Simulation summary

TiC in Fm-3m, interstitial F, most stable site, F takes a site of C and pushes that atom out, F next to 6 Ti and 1 C, host C displaced off the lattice sites, F taken from F2 gas by r²SCAN+rVV10 on rescaled r²SCAN geometries (remark: not checked against measurements) → solution energy (without zero-point energy) -0.91 eV, solution energy (with zero-point energy from r2SCAN) -0.88 eV
amorphous Ga-Zn mixed oxide with a molar Ga-to-Zn ratio of 1:2, Zn atom (with a share of the trapped electrons; neighbours O at 1.94, 2.00 and 2.09 Å; nearest metal Ga at 2.40 Å; 4.02 Å from the defect) at interstitial H (charge -1; as a hydroxyl; nearest metals Zn at 2.2 Å, Zn at 2.4 Å, Zn at 2.5 Å, Zn at 2.6 Å and Zn at 2.7 Å) by LAK on r²SCAN geometries (remark: such values missed their lab check; a learned potential made the glass; metals trap two of the electrons, and in HSE06 such forms are almost never as stable as charge +1; includes a lasting rearrangement of the glass) → quadrupole coupling C_Q of ⁶⁷Zn -19.8 MHz, field-gradient asymmetry η 0.27
cubic BN (F-43m) doped with Ge on 3.12% of the N sites (2.7×10²¹ cm⁻³), periodic array of neutral dopants, at the undoped r2SCAN lattice, site symmetry 3m, no spin-orbit coupling by HSE06 on r²SCAN geometries (remark: not checked against measurements; another form is close in energy, and other methods may prefer it) → band velocity relative to the undoped band's (corrected for the array's band folding, valence band, at the level that one hole per dopant would reach) 0.84, spectral weight kept by the unfolded band (valence band, at the level that one hole per dopant would reach) 69 %, share of the band on Ge (valence band, at the level that one hole per dopant would reach) 1.6 %, share of the band on the replaced atom before doping (valence band, at the level that one hole per dopant would reach) 2.6 %
Si2N2O in Cmc21, F on O's site next to P on Si's site, charge +1, spin 1/2, about C1 symmetry, nucleus: Si with 1 O at 1.61 Å and 3 N at 1.71 to 1.76 Å, 3.07 Å from the atom with the most spin by DD-PBE0 on HSE06 geometries (remark: the isotropic part lacks core polarization) → isotropic ²⁹Si hyperfine coupling a -9.88 MHz, axial ²⁹Si hyperfine coupling b (A∥ = a + 2b) -1.22 MHz
gas-phase ion-pair formation e⁻ + Si(OMe)2(OiPr) → Si(OMe)(OiPr)⁺ + OCH3⁻ + e⁻ by CCSD(T)//ωB97X-D3(BJ) (remark: not checked against measurements) → thermochemical threshold energy at 0 K 9.71 eV
ordered Hf₀.₅Zr₀.₅O₂ in Pc, N interstitial, net spin 0 μB at charge +5 and 1 μB at charge +4, in a metastable form at charge +4 by HSE06 hybrid DFT (remark: one charge is never the lowest (negative U); an unsure charge correction; a lower structure may be missing) → transition level above valence band (+5/+4) 0.98 eV, transition level below conduction band (+5/+4) 4.64 eV
the gas-phase protolysis SiF3I + HI → SiF2I2 + HF by r²SCAN-D4//ωB97X-D3(BJ) → reaction enthalpy at 298 K 78.8 kJ/mol
bare MgO(100), reaction WF6 → WF5* + F* (dissociative adsorption), 1.41 nm² cell by r²SCAN+rVV10 (remark: this method missed its lab check on barriers) → activation barrier (from the adsorbed state) 1.38 eV, transition-state energy (relative to the separated reactants) -0.92 eV, reverse barrier 2.32 eV
3C-CSi in F4̄3m, Ge-for-Si substitution complexed with a Si vacancy, in the lowest form on its migration path by DFT (PBEsol) (remark: a rival form or path lies close; not checked against measurements) → relaxation volume (charge -1, Fermi level at the valence band top) 5.0 Å³, relaxation volume (charge -1, Fermi level at the conduction band bottom) 5.6 Å³
GaInO₄Zn in R3m, Pt-for-Ga substitution, ordered model, charge -1, Pt relaxed off the site, no free-carrier scattering, 1e20 defects/cm³, averaged over directions by r²SCAN + T-matrix and Boltzmann transport (remark: this method missed its lab check on dopants that give free carriers; the real, disordered material conducts heat much less well) → lattice thermal conductivity at 300 K (with only the defect's mass change) 20.3 W/(m K)
AsGa, N-for-As substitution complexed with a S-for-As substitution, charge 0, spin 1/2, about Cs symmetry, nucleus: Ga with 1 S at 2.42 Å and 3 As at 2.44 to 2.45 Å, 4.46 Å from the atom with the most spin by HSE06 hybrid DFT (remark: this charge is never the stable one; probably depends on the cell's size; rough, as it's sensitive to the k-mesh; the isotropic part lacks core polarization) → isotropic ⁶⁹Ga hyperfine coupling a 171 MHz, axial ⁶⁹Ga hyperfine coupling b (A∥ = a + 2b) 5.59 MHz
IrSi in Pnma, suspended 1.05 nm diameter [010]-oriented nanowire, 20 atoms per repeat, as Ir10Si10 by PBEsol + non-self-consistent spin-orbit coupling on rescaled r²SCAN geometries (remark: functionals differ widely on its moments; its moments gain little, and may vanish with more k-points) → density of states at the Fermi level 0.628 states/(eV atom)
amorphous SiO2 with 4.1 OH per nm², band of the bend of OH bonded to Si (mixed with the Si-O stretch of OH bonded to Si; motion of the slab's own bonds; the 3rd highest in wavenumber of 3 such; 2 modes per cell) at the reacting site before the step O-H* + SiMe3(NC4H8) → O-SiMe2(NC4H8)* + CH4, 1.5 nm² cell by DFT (PBEsol) (remark: not checked against measurements; one small patch, and a learned potential made the glass) → infrared intensity (per cell, field normal to the surface) 85 km/mol
Br-terminated Ge(111) (one Br per surface Ge atom), etch step (*Ge)3GeBr + HF(g) → (*Ge)2GeBrF + *GeH (HF breaking the Ge-Ge back bond), 1.25 nm² cell by RPBE//r²SCAN+rVV10 (remark: r2SCAN+rVV10 missed its lab check on barriers; a higher saddle may lie on the way; other bonds change too) → activation barrier (from the adsorbed state) 2.96 eV, transition-state energy (relative to the separated reactants) 2.96 eV, overall barrier (largest rise from any state to a later one) 2.96 eV
gaseous SiEt3, name: triethylsilicon by G0W0@ωB97X-D3(BJ)//ωB97X-D3(BJ) (remark: not checked against measurements) → binding energy of occupied level 1 (counted from the highest, with levels of like energy grouped) 7.4 eV, binding energy of occupied level 2 (counted from the highest, with levels of like energy grouped) 10.2 eV, binding energy of occupied level 3 (counted from the highest, with levels of like energy grouped) 10.4 eV, binding energy of occupied level 4 (counted from the highest, with levels of like energy grouped) 12.4 eV, binding energy of occupied level 5 (counted from the highest, with levels of like energy grouped) 12.7 eV, binding energy of occupied level 6 (counted from the highest, with levels of like energy grouped) 12.8 eV
reaction TiCpCl3* → TiCpCl2* + Cl* on Al-terminated Al3Ti(110) precovered with 7.1 CH3 per nm², 1.4 nm² cell by harmonic transition-state theory on rev-vdW-DF2 (remark: this method missed its lab check on clean surfaces' barriers; the layer has a lower arrangement that the search missed; the saddle has no imaginary mode on a rigid slab; the program warned about an electronic state; the search may have missed a lower arrangement of the layer; the layer is metastable; may be too fast, as any rise to the separated fragments isn't counted) → log10 of the reaction probability per collision from the gas (300 °C, if the layer doesn't block it) -9.2
reaction of SiHCl₂N(CH₃)₂ with HCl to form SiCl₃N(CH₃)₂ and H₂ in the gas phase by transition-state theory with Eckart tunneling on ωB97M-V//ωB97X-D3(BJ) (remark: this method missed its lab check on rates) → log10 of the rate constant in cm³ molecule⁻¹ s⁻¹ (100 °C, high-pressure limit) -35.3, log10 of the rate constant in cm³ molecule⁻¹ s⁻¹ (200 °C, high-pressure limit) -30.7, log10 of the rate constant in cm³ molecule⁻¹ s⁻¹ (300 °C, high-pressure limit) -27.7, log10 of the rate constant in cm³ molecule⁻¹ s⁻¹ (400 °C, high-pressure limit) -25.5
the reaction AlH(CH3)2* → Al(CH3)2* + H* on Al-terminated RuAl(100) precovered with 16.7 O per nm², 1.07 nm² cell by RPBE//rev-vdW-DF2 (remark: the surface itself rearranges; the layer rearranges into a lower form than its reference; an adsorbed state may be short-lived; the layer has a lower arrangement that the search missed; only an estimate, as no saddle converged) → reverse activation barrier from the separately adsorbed products 1.73 eV
F/Si(100)-(2×1) with F-Si-Si-F dimers, etch step (*Si)2(*SiF)SiF → the surface without it + SiF2(g) (SiF2 leaving, with its neighbour's F; biaxially strained by +2%), 1.23 nm² cell by RPBE//r²SCAN+rVV10 (remark: r2SCAN+rVV10 missed its lab check on barriers; for the first to leave a perfect terrace) → activation barrier 4.38 eV, reverse barrier (from an intermediate) 0.34 eV, overall barrier (largest rise from any state to a later one, desorption included) 4.38 eV
reaction Si₂H₆* → SiH₃SiH₂* + H* on Ir(211) precovered with 1.6 hfac per nm², 1.82 nm² cell, hfac: hexafluoroacetylacetonate by harmonic transition-state theory on optB88-vdW//rev-vdW-DF2 (remark: the same calculation in rev-vdW-DF2 missed its lab check on clean surfaces' barriers; a bond is so stretched that an adsorbate may be little more than its pieces) → log10 of the backward rate constant in s⁻¹ (300 °C, per site at unit coverages) -11.5
amorphous Ga-Zn mixed oxide with a molar Ga-to-Zn ratio of 1:5, O atom (bonded to 1 Ga and 3 Zn; 2.74 Å from the defect) at an O vacancy holding one H (charge +1; as H on metal; the missing O was bonded to 4 Zn; nearest metals Zn at 1.9 Å, Zn at 2.0 Å, Zn at 2.0 Å, Zn at 2.4 Å and Zn at 3.1 Å) by LAK on r²SCAN geometries (remark: such values missed their lab check; a learned potential made the glass; the sign means little, as η is near 1) → quadrupole coupling C_Q of ¹⁷O -2.02 MHz
AlN, Fe-for-Al substitution, charge -1, spin 2, about Cs symmetry, nucleus: Al with 4 N at 1.84 to 1.91 Å, 3.11 Å from the atom with the most spin, mean of 2 alike by r²SCAN on HSE06 geometries → quadrupole coupling eQVzz/h of ²⁷Al -4.27 MHz, net spin on the atom (in its Voronoi cell) 0.010 electrons
Cu in Fm3̄m, randomly distributed Pt_Cu substitutional defects, 12.0 per 100 lattice sites by r²SCAN on PBEsol geometries → density of states at the Fermi level 0.30 states/(eV atom)
the reaction CHCHCHC* → CHCHC* + CH* on Al/Cu-terminated θ-CuAl2(101) by rev-vdW-DF2 (remark: not checked against measurements) → reaction energy (each species adsorbed separately) 0.32 eV